Calculated properties

[r²SCAN on HSE06 geometries] diamond cubic elemental silicon (Fd-3m), selenium substitutional, q = +1, S = 1/2, approximately Td symmetry: net spin on all the Se atoms = 0.02 electrons, net spin on all the Si atoms = 0.98 electrons